[r2SCAN+DMFT at 600 K with a fixed double counting] Co3GaGe2 [P6/mmm], double counting: fixed, kelvin: 600: magnetic ions' share of the states at the poorer edge of the gap by DMFT, taken as 0 if there is no gap or a wide band sets it = 0.00 %
[DFT (r2SCAN)] Ta5CuAu3 [I4mm]: formation energy = -0.1 eV per atom
[DFT (r2SCAN)] ScTa3N6 [C2/m]: net magnetic moment = 0.0 μB per atom
[r2SCAN+rVV10] Ga17As15 [I-43m]: bulk modulus = 72 GPa
[a fit to the RPA's screening (on r2SCAN's bands)] Zn4GeTe5 [P3m1]: inverse range of the screening = 1.17 Å⁻¹
[DFT (r2SCAN)] MoCoSi [Ama2]: density = 8.44 g/cm³, cohesive energy = 5.46 eV/atom, states at Fermi level = 0.255 per eV per atom
[hybrid DFT (HSE06)] Na2WO4 [Fd-3m]: computed least direct gap = 6.71 eV, computed band gap with spin-orbit coupling = 6.70 eV, density = 5.10 g/cm³, energy above competing phases = -80 meV/atom
[r2SCAN+rVV10] Zn3BeS4 [P-43m]: volume = 18 Å³ per atom
[r2SCAN+rVV10] CsRbNi12In14 [R3m]: volume = 20 Å³ per atom
[DFT (r2SCAN)] PaGe [P63/mmc]: shear modulus = 40 GPa, Young's modulus = 105 GPa
[r2SCAN+rVV10] (10-14)-oriented NaNbTe2 surface [R3m] (remark: may be polar): surface energy = 0.7 J/m²
[DFT (r2SCAN)] Mg3Pt5Be [P-62m]: volume = 15 Å³ per atom
[DFT (r2SCAN)] CrB-type ScSi [Cmcm]: shear modulus = 76 GPa, Young's modulus = 185 GPa
[DFT (r2SCAN)] Mg2WPt9 [P4/mmm]: bulk modulus = 230 GPa
[DFT (r2SCAN)] BaSc4Ir3Cu [P4/nmm]: density = 8.36 g/cm³, cohesive energy = 5.56 eV/atom, states at Fermi level = 0.529 per eV per atom
[PET-MAD] (100)-oriented TaVO5 surface [P4/n]: adsorption energy of whole H2O by a learned potential, which relaxed the structures = -1.25 eV
[DFT (PBEsol)] Pt2Ta4N3 [P6_3/mmc]: bulk modulus = 304 GPa
[r2SCAN+rVV10] Bi2Sb2TeSe5 [P2/m]: net magnetic moment = 0.0 μB per atom
[DFT (PBEsol)] Sc3Hf3Ru8Bi2 [Pm-3m]: formation energy = -0.5 eV per atom
[DFT (r2SCAN)] Sc2InO [Cmcm]: bulk modulus = 99 GPa
[r2SCAN+rVV10] LiMgMnIn14As16 [Fmm2], (010) surface: surface energy = 0.7 J/m²
[DFT (r2SCAN)] ThCo3 [Pnma]: net magnetic moment = 0.9 μB per atom
[r2SCAN+rVV10] PdRhTe4 [P2_1/c]: net magnetic moment = 0.0 μB per atom
[hybrid DFT (HSE06)] KSrPtRuO6 [P21/m]: computed least direct gap = 2.44 eV
[hybrid DFT (HSE06)] Ga3PSe3 [C222_1]: computed band gap = 2.1 eV
[DFT (r2SCAN)] SrZr3C2N2 [R-3m]: volume = 14 Å³ per atom
[DFT (r2SCAN)] AcNb3O9 [Pna2_1]: formation energy = -3.1 eV per atom
[DFT (r2SCAN)] Nb2Mo2O11 [P-1]: shear modulus = 55 GPa, Young's modulus = 144 GPa
[hybrid DFT (HSE06)] Nb7V8AsO32 [P1]: volume = 11 Å³ per atom
[DFT (r2SCAN)] Hf2Si3As [Cmcm]: bulk modulus = 135 GPa
[DFT (r2SCAN)] LiAl2SbO6 [R3]: volume = 9 Å³ per atom
[DFT (r2SCAN)] Sr3Ru3O13 [P-1]: volume = 14 Å³ per atom